Simulation summary

At the r²SCAN+rVV10 level, GaN(0001), with OH on three in four of the top Ga atoms and H2O on the rest, after adsorbing 7.6 HCl per nm² (1.05 nm² cell) (remark: a rebuilt layer, which a real surface needn't reach; from a provisional projection; the polar slab has an unscreened field; the starting surface has a lower form) shows a baseline mean ICOHP per surviving Ga–N back bond, prior to modification, surface Ga that goes on to bond 1 added Cl of -5.75 eV and a mean ICOHP of the intact Ga–N back bonds after modification, for surface Ga bonded to 1 added Cl of -5.53 eV.

According to r²SCAN+rVV10, initially clean NbN(100) with 5.2 nm⁻² of N replaced, each by 3 F (0.78 nm² cell) (remark: a rebuilt layer, which a real surface needn't reach; from a provisional projection; the slab may be too thin) has a baseline mean ICOHP per surviving Nb–N back bond, prior to modification, surface Nb that goes on to bond 2 added F of -3.75 eV and a mean ICOHP of the intact Nb–N back bonds after modification, for surface Nb bonded to 2 added F of -4.23 eV.

According to r²SCAN+rVV10, β-Si₃N₄(10-10) with surface densities of 4.5 nm⁻² NH₂ and 4.5 nm⁻² NH, following replacement of 4.5 nm⁻² NH₂ with Cl (1.32 nm² cell) (remark: from a provisional projection) has a baseline mean ICOHP per surviving Si–N back bond, prior to modification, surface Si that goes on to bond 1 added Cl of -8.15 eV and a mean ICOHP of the intact Si–N back bonds after modification, for surface Si bonded to 1 added Cl of -8.11 eV.

At the r²SCAN+rVV10 level, TiN (100) surface, bare before adsorption, with 11.2 × 10¹⁴ I atoms/cm² adsorbed (0.71 nm² cell) (remark: a rebuilt layer, which a real surface needn't reach; from a provisional projection) shows a baseline mean ICOHP per surviving Ti–N back bond, prior to modification, surface Ti that goes on to bond 1 added I of -3.52 eV and a mean ICOHP of the intact Ti–N back bonds after modification, for surface Ti bonded to 1 added I of -3.36 eV.